Simulation summary

Compound; System; Theory; Remark; Most-stable-site segregation energy, bulk RuAl same-site reference, negative when bound [eV]
interstitial F at the Σ7 (321)[-111] symmetric tilt grain boundary in CsCl-type RuAl; GB solute coverage = 1.0 atoms nm⁻²; RPBE; not checked against measurements; -2.10